Ag2BGaSe4 (space group I-4) was studied in r²SCAN+D3(BJ), where its CBM effective mass equals 0.13 m₀. Within DFT (r2SCAN), AgCsMgO2 (space group Cmme) is found to have a CBM effective mass of 0.71 m₀.